At the DFT-r2SCAN level, InGaZnO4 [R3m] shows an energy of formation of -1.91 eV/atom.
According to DFT-PBEsol, nitrogen substituting for oxygen (N(O)) (site 7 of 9) in TiNbO4 [Cm] (doped with 4.17% nitrogen) (remark: doubtful: the result may have an error that comes from the set-up or the analysis) has a density of states within about 0.4 eV of the Fermi level of 0.351 states/eV per atom.